Computed values

1. Si dangling bond with mixed back-bonding (two O, one Si) near SiO<sub>2</sub>-covered Si(110), 1.4 Å into the amorphous SiO2 from interface 1, total charge -1, reaction: Si-H + H in a bond of the channel → bare Si + H2: HISS (remark: one path at one site in one model; the bonds that change differ from those named; the same calculation in HSE06 missed its lab check) energy of the initial state relative to the neutral dangling bond alone, H2 in the gas and an electron at the conduction edge of Si -0.32 eV, energy of the transition state relative to the neutral dangling bond alone, H2 in the gas and an electron at the conduction edge of Si 1.66 eV
2. the gas-phase reaction Al(CH3CH(CH2)CH3)2(CH3) → AlH(CH3CH(CH2)CH3)(CH3) + CH3C(CH2)CH3: optB88-vdW//PBE0-D3(BJ) (remark: the same calculation in ωB97M-V missed its lab check on main-group barriers; the saddle lies below the separated products) activation enthalpy at 298 K (one step) 82.2 kJ mol⁻¹
3. wurtzite AlN alloyed with B at 4.17% of the cation sites, stress-free, one quasi-random Al46B2N48 cell: DFT-PBEsol (remark: the same calculation in r2SCAN+rVV10 missed its lab check) thickness-mode electromechanical coupling coefficient kt² 7.1 %
4. amorphous indium gallium oxide with an atomic In:Ga ratio of 2:1, In atom (bonded to 6 O; 2.38 Å from the defect) at interstitial H (charge -1; as a hydroxyl; nearest metals In at 2.4 Å, In at 2.6 Å, In at 2.7 Å, In at 2.8 Å and Ga at 3.1 Å): HSE06 on r2SCAN geometries (remark: such values missed their lab check, which had only other elements; a learned potential made the glass; metals trap two of the electrons, and in HSE06 such forms are almost never as stable as charge +1) nuclear quadrupole interaction constant C_Q(¹¹⁵In) 94 MHz
5. Ag + W system (two neutral atoms in free space), lowest electronic state found, relative to the separate atoms: scalar-relativistic ωB97M-V (remark: not checked against measurements) potential energy of interaction with the atoms 0.4 Å apart 7800.4 eV, potential energy of interaction with the atoms 0.45 Å apart 5386.1 eV, potential energy of interaction with the atoms 0.5 Å apart 3807.9 eV, potential energy of interaction with the atoms 0.6 Å apart 2055.7 eV, potential energy of interaction with the atoms 0.7 Å apart 1176.0 eV, potential energy of interaction with the atoms 0.8 Å apart 685.9 eV
6. bare Mo(110), reaction [C5H7O2]* + Hf(NMe2)4 → NMe2* + [C5H7O2]Hf(NMe2)3* (Hf(NMe2)4 = tetrakis(dimethylamido)hafnium) at a full inhibitor layer of acetylacetone (enol) (bound by Hacac → C5H7O2* + ½ H2; 3.3 per nm²), 1.54 nm² cell, gas at 10 Pa: transition-state theory on r2SCAN+rVV10 (remark: not checked against measurements; a higher saddle may lie on the way; an unconfirmed saddle; with estimated vibrations) log10 of the first-order pre-exponential factor for reaction of the adsorbed species in s⁻¹ at 250 °C 9.1, log10[k(250 °C)/s⁻¹] for the adsorbed precursor state reacting -17.6
7. wurtzite AlN with 16.7% Mg and 8.33% Ta on the cation sublattice, (0001) film at -3% biaxial strain, one quasi-random Al36Mg8Ta4N48 cell: DFT-r2SCAN (remark: the same calculation in r2SCAN+rVV10 missed its lab check) thickness-mode electromechanical coupling coefficient kt² 3.7 %
8. process SnH(CF<sub>3</sub>)(g) + e⁻ → Sn(CF<sub>3</sub>)(g) + H⁺(g) + 2e⁻: PBE0-D3(BJ)//ωB97X-D3(BJ) (remark: not checked against measurements) minimum energy thermochemically required for the reaction at 0 K 16.13 eV